First-principles data

r2SCAN+rVV10 predicts that the (010) surface of fluorophenol [P2$_1$] has a surface energy of 0.17 J/m².
r2SCAN predicts that La$_3$Th$_3$Si$_4$ [Amm2] has a density of 7.58 g/cm³, an energy above competing phases of 54 meV/atom, a cohesive energy of 5.47 eV/atom and a states at Fermi level of 0.98 per eV per atom.
r2SCAN+rVV10 predicts that the (211) surface of KCl$_5$ [P$\bar{1}$] has a surface energy of 0.16 J/m².
HSE06 gives Na3InF6 [P21/c] a calculated band gap of 7.64 eV.
r2SCAN gives the (111) surface of Ti$_3$SbN [Pm$\bar{3}$m] (remark: perhaps lowered by a distortion) a surface energy of 1.39 J/m².
r2SCAN predicts that Ti$_2$Sn$_3$O$_{10}$ [Cmm2] has an energy of formation of -2.42 eV per atom.
r2SCAN+DMFT at 600 K gives K2NiF4-type Sr$_2$CoO$_4$ a magnetic ions' share of the states at the poorer edge of the gap by DMFT, taken as 0 if there is no gap or a wide band sets it of 70 %.
r2SCAN+rVV10 predicts that the (010) surface of Cs2WS4 [Pnma] has a surface energy of 0.25 J/m².
r2SCAN+U predicts that SrCu$_3$Mn$_4$O$_{12}$ [Im$\bar{3}$] has a density of 6.02 g/cm³, an energy above competing phases of 16 meV/atom and a states at Fermi level of 0.02 per eV per atom.
r2SCAN+U predicts that Na$_3$Mg(CO$_3$)(PO$_4$) [P2$_1$/m] has a net moment of 0.00 μB per atom.
r2SCAN predicts that Fe$_5$Ni$_7$ [C2/m] has an energy of formation of -0.07 eV per atom.
r2SCAN+rVV10 predicts that the (210) surface of Ra$_2$GeS$_4$ [Pnma] has a surface energy of 0.51 J/m².